Calculated properties

Be2TaVC2 [P-6m2]; DFT (PBEsol); a-axis length: 3.077 Å; c: 6.262 Å; density ρ: 8.862 g/cm^3; mean distance to the closest neighbouring atom: 1.964 Å; shortest center-to-vertex distance in the V coordination polyhedron: 2.290 Å; longest center-to-vertex distance in the V coordination polyhedron: 2.358 Å
Cs4HFBr2 [Cmmm], -1.2% biaxial strain in the (010) plane; DFT (PBE); a-axis length: 11.63 Å; lattice parameter b: 12.55 Å; c: 4.124 Å; density ρ: 3.924 g/cm^3; mean distance to the closest neighbouring atom: 3.156 Å; shortest center-to-vertex distance in the Cs coordination polyhedron: 2.916 Å
TaCrP8 [C2], -2% biaxial strain in the (001) plane; DFT (PBEsol); a-axis length: 5.161 Å; lattice parameter b: 10.79 Å; c: 5.837 Å; density ρ: 5.236 g/cm^3; mean distance to the closest neighbouring atom: 2.203 Å; shortest center-to-vertex distance in the P coordination polyhedron: 2.144 Å
Mn3Ir [P63/mmc], +1.6% biaxial strain in the (11-20) plane; DFT (PBEsol); a-axis length: 5.154 Å; c: 4.059 Å; density ρ: 12.88 g/cm^3; mean distance to the closest neighbouring atom: 2.430 Å; shortest center-to-vertex distance in the Mn coordination polyhedron: 2.389 Å; longest center-to-vertex distance in the Mn coordination polyhedron: 2.740 Å [lab value: unstrained Mn3Ir (L12 (AuCu3 type), Pm-3m): density = 11070 kg/m³, or 11.07 g/cm³]
TaNb3VN5 [R3m], at 2 GPa; r2SCAN meta-GGA; a-axis length: 3.077 Å; c: 37.60 Å; density ρ: 9.383 g/cm^3; mean distance to the closest neighbouring atom: 2.153 Å; shortest center-to-vertex distance in the N coordination polyhedron: 2.064 Å; longest center-to-vertex distance in the N coordination polyhedron: 2.231 Å
Co3NiCu4 [C2], +0.5% biaxial strain in the (100) plane; DFT (PBEsol); a-axis length: 4.980 Å; lattice parameter b: 9.945 Å; c: 4.331 Å; density ρ: 9.309 g/cm^3; mean distance to the closest neighbouring atom: 2.463 Å; shortest center-to-vertex distance in the Ni coordination polyhedron: 2.449 Å
PbRuO3 [Pm-3m], at 2.5 GPa; DFT (PBE); a-axis length: 3.964 Å; density ρ: 9.499 g/cm^3; mean distance to the closest neighbouring atom: 2.146 Å; shortest center-to-vertex distance in the Ru coordination polyhedron: 1.982 Å; longest center-to-vertex distance in the Ru coordination polyhedron: 1.982 Å; (V − V_0)/V_0: -1.502 %
Co5Ni3SiGe3 [P3m1]; DFT (PBEsol); a-axis length: 3.928 Å; c: 9.919 Å; density ρ: 8.979 g/cm^3; mean distance to the closest neighbouring atom: 2.330 Å; shortest center-to-vertex distance in the Si coordination polyhedron: 2.274 Å; longest center-to-vertex distance in the Si coordination polyhedron: 2.600 Å